{"compound": "gas-phase dissociative ionization e⁻ + ZnCl(NEt2) → ZnCl⁺ + NEt2 + 2 e⁻", "method": "r²SCAN-D4//ωB97X-D3(BJ)", "remark": "not checked against measurements", "thermochemical threshold at 0 K [eV]": 11.92}